Computed values

[DFT (r2SCAN)] BiHfSbO6 in P312: E_f = -2.2 eV/atom
[DFT (r2SCAN)] Rb3As in P63/mmc: E_f = -0.4 eV/atom
[hybrid DFT (HSE06)] two-layer pseudowollastonite (CaSiO3): E_f = -3.1 eV/atom [observed: formation enthalpy -377.4 kcal/mol, or -3.273 eV/atom (α (pseudowollastonite), 298 K)]
[DFT (r2SCAN)] LiAuSn in Pnma: E_f = -0.3 eV/atom
[hybrid DFT (HSE06)] Ga2Se3 in C222: E_f = -0.7 eV/atom [observed: Ga2Se3 (phase not stated): formation enthalpy -406 kJ/mol]
[DFT (r2SCAN)] Ni2RuBe2 in I4/mmm: E_f = -0.2 eV/atom
[DFT (r2SCAN)] SrS3 in P4bm: E_f = -1.2 eV/atom
[r2SCAN+rVV10] TlPb2S2Br in C2/m: E_f = -0.7 eV/atom
[DFT (r2SCAN)] RuGe in Pm-3m: E_f = -0.2 eV/atom
[r2SCAN+rVV10] Na2PtBr6 in P-3: E_f = -1.0 eV/atom [observed: Na2PtBr6 (phase not stated): formation enthalpy -221.8 kcal/mol (298 K)]
[hybrid DFT (HSE06)] ZnCN2 in R3m: E_f = 0.0 eV/atom
[DFT (r2SCAN)] K3NaCl4 in Pm-3m: E_f = -2.2 eV/atom